Calculated properties

Ba2 O6 Sn1 Ti1 in Fm-3m, Cu(i)^{0} defect, periodic cell with 30 atoms by PBEsol (remark: doubtful: the moment doesn't fit the electron count, so bands are partly filled on this k-mesh) → calculated widest gap near the Fermi level 1.934 eV, calculated gap between filled and empty levels 0.000 eV
Li4SSe in P4/mmm by HSE06 → calculated widest gap near the Fermi level 3.898 eV, calculated gap between filled and empty levels 3.898 eV